DFT results

Mg3Zr4In13 [No. 83] by DFT (r2SCAN) => net magnetic moment μ 0.00 Bohr magnetons per atom
Ti2Fe3Zn2 [No. 191] by DFT-PBE => net magnetic moment μ 0.36 Bohr magnetons per atom
R8 Si by DFT (r2SCAN) => enthalpy of formation 0.20 eV atom⁻¹
BaMgZn [No. 62] by DFT-PBE => volume 30.7 Å³/atom
Rb2SiS3 [No. 12] by r2SCAN+rVV10 => D_calc 2.81 g cm⁻³, formation energy with respect to competing phases -40 meV per atom, cohesive energy 3.94 eV atom⁻¹
ErAgSn [No. 186] by DFT-PBE => volume 23.6 Å³/atom
NaMgI3 [No. 148] by diffusion Monte Carlo on cohesion (with LDA's fixed nodes) => diffusion Monte Carlo cohesive energy 2.69 eV atom⁻¹
Ba3WO3(BO3)2 [No. 160] by DFT (r2SCAN) => rigidity modulus 37 GPa, elastic modulus (E) 96 GPa
KNiRuO4 [No. 6] by hybrid DFT (HSE06) => computed smallest valence-to-conduction band separation at the same k-point 1.06 eV, D_calc 4.47 g cm⁻³
Co2MnS6 [No. 58] by DFT-PBE => enthalpy of formation -0.44 eV atom⁻¹
Fr2NaAcCl6 [No. 164] by hybrid DFT (HSE06) => volume 38.1 Å³/atom
Na2SiO3 [No. 36], ion: Na, by: vacancy, directions: 1 by r2SCAN (on a learned potential's structures, which DFT didn't relax again where its forces were small, with any size correction from that potential's own relaxations) => E_m(V_Na) along the lowest-barrier path 0.27 eV